First-principles data

[r²SCAN+rVV10 with HSE06 band edges] MoP (10-10) [P-6m2]/Cu2MgSiSe4 (010) [Pmn21] (remark: this method failed a lab check: a barrier's change between two metals on one substrate): electron injection barrier = 1.01 eV, hole injection barrier = 1.11 eV